{"formula": "clean Si(001)-2×1 with rebonded SB steps", "case": "reaction H2O(g) → OH* + H* (dissociative adsorption) at two neighbouring rebonded atoms at a step's foot (bare Si and bare Si), 4.73 nm² cell", "xc": "rev-vdW-DF2//r2SCAN+rVV10", "remark": "r2SCAN+rVV10 missed its lab check on barriers; a structure isn't fully relaxed; its electronic state is in doubt; the steps were kept buckled, though a level form with spins is lower in some methods", "reverse activation energy [eV]": 1.86}